Simulation summary

[r²SCAN+U] BiMnO(AsO4) in P-1, at 600 K: 50% thermal conductivity accumulation frequency at 100 nm grain size = 45 cm⁻¹, 90% thermal conductivity accumulation frequency at 100 nm grain size = 225 cm⁻¹